CsRb2RhO4 (I-4m2) | SevenNet-0 (machine-learned potential) (remark: without LO-TO splitting) | highest zone-center phonon: 631 cm⁻¹
SbGaO2Se (P4mm), -0.75% biaxial strain in the (001) plane | HSE06 hybrid DFT | onset of strong absorption (10 per μm): 2.911 eV | reflectance at 589 nm: 24.22 % | refractive index at 589 nm: 2.938 | extinction coefficient at 589 nm: 0.000 | refractive index at 193 nm: 2.082 | extinction coefficient at 193 nm: 2.008
rock-salt gallium(II) telluride (Fm-3m), at 6 GPa | DFT-LDA | density of states within about 0.2 eV of the Fermi level: 0.334 states/eV per atom | mean Fermi velocity: 13.32 10⁵ m/s
Li10Zn4O9 (P42/nmc), +0.5% biaxial strain in the (001) plane | rigid-ion Morse (force field) | volume: 9.6 Å³ per atom
Ca2MnI6 (P-31m), at 2 GPa | HSE06 hybrid DFT | magnetic moment: 0.56 μB per atom
SbSe2 (C2/m), -2% biaxial strain in the (001) plane | HSE06+D3 | computed band gap: 1.25 eV
Lu2Bi4O9 (C2), on the lattice of La2Bi4O9 | HSE06 hybrid DFT | computed band gap: 2.53 eV
Ca2Cu3Ga (R-3m) | SevenNet-l3i5 (machine-learned potential) (remark: without LO-TO splitting) | highest zone-center phonon: 192 cm⁻¹
K4Na2SbBi (P-6m2), -1.2% uniaxial strain along [1-100] | GGA-PBEsol | energy relative to the unstrained cell: 0.561 meV/atom | uniaxial stress, positive in tension: -0.347 GPa
Mg3NbAu4 (P4/mmm) | HSE06 hybrid DFT | bulk modulus: 106 GPa
Ta4FeIr3 (I4/mmm), on the lattice of Hf4FeIr3 | optB88-vdW | magnetic moment: 0.25 μB per atom
NbW2Ge2Si4 (Fmm2), -2.25% uniaxial strain along [010], other dimensions held | HSE06 hybrid DFT | density of states within about 0.2 eV of the Fermi level: 0.235 states/eV per atom
Ca2IrNi3P4 (P-4m2), at 16 GPa | PET-OMat-S (machine-learned potential) | volume: 13.5 Å³ per atom
rock-salt chromium monocarbide | DFT-LDA (remark: doubtful) | bulk modulus: 385 GPa
CuAg6Bi2 (P-62m) | GGA-PBEsol | volume: 19.5 Å³ per atom
double perovskite NaLa2TaO6, +1.5% shear strain between [010] and [001] | GGA-PBEsol | computed band gap: 4.01 eV
La4Y2C3Se3 (C2/m) | HSE06 hybrid DFT | formation energy: -1.22 eV per atom
C19H14F6N2 (P-1) | HSE06+D3 | longest distance from C to its first shell of neighbours: 1.510 Å
TiCu4 (I4/m), +1.5% biaxial strain in the (001) plane | r2SCAN meta-GGA | strain normal to the (001) plane: -2.397 %
Mo3Co2NiSi3 (P3m1), -1% uniaxial strain along [1-100] | HISS | volume: 13.7 Å³ per atom
Y2ScGaO6 (R-3) | GGA-PBEsol | onset of strong absorption (10 per μm): 5.106 eV | reflectance at 589 nm: 14.55 % | refractive index at 589 nm: 2.233 | extinction coefficient at 589 nm: 0.000 | refractive index at 193 nm: 2.889 | extinction coefficient at 193 nm: 1.234
B7NP6 (I-4m2), +1.5% biaxial strain in the (001) plane | r2SCAN meta-GGA | electron effective mass: 0.34 electron masses
SnGe4Si7 (Cm) | GFN1-xTB (tight binding) | volume: 23.5 Å³ per atom
Mn2MoN (R3m), -2% biaxial strain in the (11-20) plane | HISS (remark: doubtful: the cells may be in different spin or electronic states, so their differences needn't come from the stated change) | largest spin moment on one atom: 3.257 μB